[HSE06 on r2SCAN geometries] amorphous-phase InGaZnO4, O atom (bonded to 2 In and 1 Zn; 3.94 Å from the defect) at an O vacancy (charge +2; the missing O was bonded to 2 In and 1 Zn; nearest metals In at 1.9 Å, In at 2.3 Å, Zn at 2.4 Å, Ga at 3.4 Å and Ga at 3.5 Å) (remark: such values missed their lab check; a learned potential made the glass; includes a lasting rearrangement of the glass): oxygen-17 quadrupolar coupling C_Q = 4.09 MHz